{"formula": "SiH3Cl adsorbed on H-terminated Si(100)-(2×1) with one H per dimer atom", "case": "molecularly adsorbed at 0.85 per nm²", "xc": "r2SCAN+rVV10", "deformation energy of the surface [eV]": 0.00, "deformation energy of the adsorbate [eV]": 0.00, "interaction energy of the deformed adsorbate and surface [eV]": -0.26, "nonlocal dispersion term of the adsorption energy [eV]": -0.18, "zero-point energy change on adsorption [eV]": 0.03, "highest harmonic wavenumber of the adsorbate [cm-1]": 2253}
{"formula": "solid Ti(C9H15N2)(C5H4tBu)Cl2 (C9H15N2 has SMILES CC(C)c1cc(C(C)C)[n-]n1)", "case": "crystal of discrete molecules packed in C2/c, 4 f.u. in the primitive cell", "xc": "r2SCAN-D4//rev-vdW-DF2", "remark": "the same calculation in rev-vdW-DF2 missed its lab check on differences between like compounds", "static sublimation energy (no vibrations) [kJ/mol]": 120.5, "sublimation enthalpy at 298 K (estimated as the static energy minus 2RT) [kJ/mol]": 115.6, "D4 dispersion part of the static sublimation energy [kJ/mol]": 80.1}
{"formula": "oxygen-deficient Sc-doped rutile TiO2 (2 Ti-site Sc and 1 O vacancy in 8 f.u.)", "case": "lowest arrangement found, (110) film clamped to the lattice of RuO2, space group Imm2", "xc": "r2SCAN+rVV10", "remark": "not checked against measurements; for one orientation of the dopants", "effective coordination number of Sc": 6, "largest displacement of Sc from its ideal site [Å]": 0.09, "largest displacement of O from its ideal site [Å]": 0.16}
{"formula": "AlNi", "sg": "Pm-3m, #221", "case": "freestanding 0.74-nm-thick (111)-oriented thin film, ordered array of 7.1 hydrogen adatoms per nm² on the upper face of 9 atomic layers ending in aluminum on both sides", "xc": "r²SCAN", "remark": "this method missed its lab check on elements' work functions", "work function (mean of the top and bottom faces) [eV]": 4.18}
{"formula": "SiPh(OMe)3 adsorbed on amorphous SiO2 with 4.1 Si-CH3 per nm²", "case": "molecularly adsorbed at 0.69 per nm²", "xc": "RPBE-D3//r2SCAN+rVV10", "remark": "not checked against measurements; one small patch, and a learned potential made the glass", "adsorption energy (negative if bound) [eV]": -0.87}
{"formula": "amorphous 2:1:2 indium-gallium-zinc oxide", "case": "O atom (bonded to 2 Ga and 1 Zn; 3.81 Å from the defect) at interstitial H (charge -1; as a hydroxyl; nearest metals Zn at 2.3 Å, In at 2.5 Å, Zn at 2.5 Å, In at 2.6 Å and Ga at 2.7 Å)", "xc": "LAK on r2SCAN geometries", "remark": "such values missed their lab check; a learned potential made the glass; it may ionize in a larger cell; metals trap two of the electrons, and in HSE06 such forms are almost never as stable as charge +1; includes a lasting rearrangement of the glass", "quadrupole coupling C_Q of ¹⁷O [MHz]": 3.87}
{"formula": "the gas-phase reaction Hf(NiPr2)(OMe)3 → HfH(OMe)3 + iPrN=CMe2", "xc": "PBE0-D3(BJ)", "remark": "not checked against measurements", "reaction enthalpy at 298 K [kJ/mol]": 166.8, "reaction entropy at 298 K and 1 bar [J/(mol K)]": 191}
{"formula": "InGaZnO4 in the amorphous phase", "case": "14 O atoms (those within 4 Å of the defect) at an O vacancy holding one H (charge -1; as H on metal; the missing O was bonded to 3 In; nearest metals In at 1.9 Å, In at 2.0 Å, In at 2.2 Å, Zn at 3.0 Å and In at 3.1 Å)", "xc": "r²SCAN", "remark": "not checked against measurements; a learned potential made the glass; it may ionize in a larger cell; metals trap two of the electrons, and in HSE06 such forms are almost never as stable as charge +1; without the cell's charged background, about 0.2 eV higher per unit of positive charge", "mean initial-state O 1s binding-energy shift (relative to the same atoms without the defect) [eV]": 0.04}
{"formula": "Rh2Si", "sg": "Pnma, #62", "case": "rhodium interstitial", "xc": "r²SCAN", "remark": "not checked against measurements", "migration volume (along c) [Å³]": 0.4, "Vineyard attempt frequency (along c) [THz]": 20, "magnitude of the saddle's imaginary frequency (along c) [THz]": 1.4}
{"formula": "reaction AlH(N(CH3)3)* → Al(N(CH3)3)* + H* on Al-terminated Al3Ta(110)", "xc": "r2SCAN+rVV10//rev-vdW-DF2", "remark": "the same calculation in rev-vdW-DF2 missed its lab check; the saddle has no imaginary mode on a rigid slab; the top lies below the separated reactants or products", "activation barrier from the adsorbed reactant [eV]": 0.57}
{"formula": "CH3NCH2 adsorbate on the silicon-terminated (111) face of TiSi2 in the C54 structure", "xc": "r2SCAN+rVV10//rev-vdW-DF2", "remark": "the same calculation in rev-vdW-DF2 missed its lab check", "adsorption energy (negative if bound) [eV]": -1.92, "formation energy (against CH4(g), NH3(g) and H2(g)) [eV]": 1.57}
{"formula": "α-PbO2-structured TiO2 with 1 Ti replaced by Sc and 1 O replaced by F in a cell of 8 formula units", "case": "most stable configuration found, fully relaxed cell", "xc": "HSE06 on r2SCAN+rVV10 geometries", "remark": "the same calculation in r2SCAN+rVV10 missed its lab check; these methods wrongly put other TiO2 phases below rutile; the α-PbO2-type cell's phonons weren't tested", "energy relative to the rutile phase [meV per formula unit]": 4.8}
{"formula": "wurtzite-structure AlN with 8.33% of its cation sites occupied by B", "case": "(0001) film, +2% biaxial strain, one Al44B4N48 SQS", "xc": "r²SCAN", "remark": "not checked against measurements", "static permittivity perpendicular to c (at fixed strain)": 8.75, "static permittivity along c (at fixed strain)": 9.95}
{"formula": "SiH3OC(CH3)(CHC(CH3)(O)) on Co(0001)", "xc": "rev-vdW-DF2", "remark": "this method missed its lab check; a lower, chelated state may have been missed; some starts fell apart, so it may be short-lived", "adsorption energy (negative if bound) [eV]": -0.89, "formation energy (against CH4(g), H2O(g), SiH4(g) and H2(g)) [eV]": 4.25}
{"formula": "aqueous cleavage of the Si-N bond of Si(OPO(OH)2)(OH)2-NHSiH3 (a cluster model of nitride in phosphoric acid) by HF2⁻", "case": "3 extra explicit H2O, [etchant] = 1 M, associative pathway", "xc": "ωB97M-V/C-PCM//B3LYP-D4", "remark": "this method missed its lab check", "Gibbs energy of the reactant complex relative to the separated reactants (25 °C) [kJ/mol]": -23.8, "Gibbs energy of the first transition state relative to the separated reactants (Si-F forms and H transfer, 25 °C) [kJ/mol]": 0.8, "Gibbs energy of the first intermediate relative to the separated reactants (adduct, 25 °C) [kJ/mol]": -38.9, "Gibbs energy of the second transition state relative to the separated reactants (3 H transfers, 25 °C) [kJ/mol]": 5.3, "Gibbs energy of the second intermediate relative to the separated reactants (adduct, 25 °C) [kJ/mol]": -46.4, "Gibbs energy of the third transition state relative to the separated reactants (Si-N breaks, 25 °C) [kJ/mol]": -34.6}
{"formula": "alpha-Al2O3", "sg": "R-3c", "case": "Cd on Al's site, in its lowest form at each charge", "xc": "HSEsol", "remark": "the supercell may bias an open shell's anisotropy; not checked against measurements", "lowest principal value of the elastic dipole (positive if it expands the crystal) (charge +1, Fermi level at the valence band top) [eV]": 14.6, "middle principal value of the elastic dipole (positive if it expands the crystal) (charge +1, Fermi level at the valence band top) [eV]": 14.6, "highest principal value of the elastic dipole (positive if it expands the crystal) (charge +1, Fermi level at the valence band top) [eV]": 20.4}